1. trigonal Li2TiN2(11-20) slab in P-3m1, trigonal, film thickness 6.1 Å: PBEsol theoretical smallest direct gap 1.693 eV
2. tetragonal ZnIn2GeN4(100) slab in I-42m, tetragonal, film thickness 9.5 Å: HSE06 theoretical smallest direct gap 0.212 eV
3. monoclinic SrCaO4(010) slab in C2/m, monoclinic, film thickness 7.1 Å: HISS theoretical smallest direct gap 4.516 eV
4. cubic RhSbS in P213, cubic: HSE06 theoretical smallest direct gap 1.875 eV
5. orthorhombic SrAu2SiSe4(100) slab in I222, orthorhombic, film thickness 6.6 Å: r²SCAN+D4 theoretical smallest direct gap 2.680 eV
6. Cd4HgSeTe4 in Cm: HISS theoretical smallest direct gap 1.070 eV, hole mass (harmonic mean over directions) 0.211 m_e
7. rhombohedral UO2F2 in R-3m, rhombohedral, two-dimensional (2D) nanosheet, 2 ML: HSE06+D3(BJ) theoretical smallest direct gap 5.043 eV, hole mass (harmonic mean over directions) 4.961 m_e
8. Bi4Sb2Se4Te5 in Cm: HSEsol theoretical smallest direct gap 0.662 eV
9. tetragonal Cs2CuAuBr6 in I4/mmm, tetragonal: HSE06 theoretical smallest direct gap 1.551 eV
10. orthorhombic SrPtH4 in Immm, orthorhombic: vdW-DF3-opt1 theoretical smallest direct gap 1.927 eV
11. trigonal HgAsP(11-20) slab in P3m1, trigonal, film thickness 5.2 Å: HSE06 theoretical smallest direct gap 1.373 eV
12. tetragonal SrCaCr2O8(100) slab in I-4m2, tetragonal, film thickness 7.4 Å: HSE06 theoretical smallest direct gap 4.266 eV
13. trigonal MgCdZn2Te4(11-20) slab in P3m1, trigonal, film thickness 4.4 Å: HSE06 theoretical smallest direct gap 3.410 eV
14. LiCdBO3 in P-1, (001) surface, 16.5 Å film: PBEsol theoretical smallest direct gap 2.838 eV
15. TlTaSe3 in Pnma, (001) surface, 7.4 Å film: HSE06 theoretical smallest direct gap 1.266 eV
16. Li2O in Pnma, (010) surface, 7.7 Å film: HSE12s theoretical smallest direct gap 4.004 eV
17. monoclinic PbCd2ZnSe4(010) slab in Cm, monoclinic, film thickness 4.2 Å: HSE06 theoretical smallest direct gap 3.224 eV
18. monoclinic Rb2Cd2OSe2(010) slab in C2/m, monoclinic, film thickness 6.4 Å: r²SCAN+D4 theoretical smallest direct gap 1.930 eV
19. monoclinic Cd2Zn3SSe4 in C2, monoclinic: HISS theoretical smallest direct gap 2.462 eV, hole mass (harmonic mean over directions) 0.319 m_e
20. Pt4S3Se3Te2 in Cm, sheet, 1 layer: HSE06+D3(BJ) theoretical smallest direct gap 0.838 eV
21. rhombohedral InSbTe2(11-20) slab in R3m, rhombohedral, film thickness 6.4 Å: HSE06 theoretical smallest direct gap 0.239 eV
22. Mg2Cd3Se2Te3 in Imm2, (100) surface, 8.9 Å film: HSE06 (remark: doubtful: the cells may differ in a second way, such as a distortion that only some of them made, so their differences needn't come from the stated change) theoretical smallest direct gap 2.354 eV
23. LuTlS2 in R-3m: HSE06 theoretical smallest direct gap 3.181 eV
24. BeZn3Te4 in I-42m, (100) surface, 14.9 Å film: HISS theoretical smallest direct gap 2.040 eV